At the rev-vdW-DF2 level, the band of the scissor of CH2 bonded to C and Mo (one mode per cell) at the reacting site after the step O-MoCl4* + AlEt3 → O-MoEtCl3* + AlEt2Cl (earlier: MoCl5 binds at O-H and loses Cl as HCl) on (101)-oriented alpha-cristobalite SiO$_2$ with 4.9 Q3 Si-OH surface sites per nm² (A$_{cell}$ = 1.6 nm²) (remark: not checked against measurements; the product may have lower forms) shows an IR band intensity per simulation cell (electric field along the surface normal) of 3.7 km/mol.

At the r2SCAN level, the B–Sn complex ($\mathrm{B_{Ga}}$–$\mathrm{Sn_{Ga}}$) in hexagonal gallium nitride (charge +1, C1 symmetry, local vibrational mode: the 4th highest of 7, mainly a stretch of N-B, in a phonon gap) shows a mode kinetic energy fraction on N at 1.70 Å from the defect's B of 0.38, a kinetic energy distribution (KED) fraction for the B atom in the defect of 0.22, a fraction of the mode's kinetic energy on a nearby N atom of 0.10, a mode kinetic energy fraction on N at 1.63 Å from the defect's B of 0.06, a mode kinetic energy fraction on N at 1.67 Å from the defect's B of 0.04 and a mode kinetic energy fraction on N at 1.65 Å from the defect's B of 0.03.

According to PBEsol, the band of the Si-H stretch of SiH bonded to three Ru (one mode per cell) at the reacting site before the step Cl* + SiH3* → SiH3Cl (earlier: SiH3Cl dissociates at its bond to Cl) on Ru(0001) (clean) (A$_{cell}$ = 1.0 nm²) (remark: such values missed their lab check in r2SCAN+rVV10) has a harmonic frequency ω of 2138 1/cm.

At the r2SCAN with HSE06 band edges level, Pt on the Si site ($\mathrm{Pt_{Si}}$) in Si$_2$CN$_4$ (silicon carbodiimide nitride) in Aea2 (remark: a charge may not be stable; the carriers may be the host's own) shows a max. stable charge state q of 2 e.